DFT results

Task: estimate the r2SCAN ΔSCF result for Cl on S's site next to interstitial H in 2H-WS2 in P63/mmc (2H polytype, at the measured lattice, charge 0, atom: W with 1 H at 1.62 Å and 5 S at 2.38 to 2.39 Å, 1.6 Å from the defect) (remark: such values missed their lab check, which had only other elements).
Answer: W 4f XPS chemical shift relative to the defect-free host -0.67 eV, W 4f initial-state CLS vs. defect-free bulk -0.73 eV and final-state term of the W 4f CLS (referenced to the defect-free bulk) 0.06 eV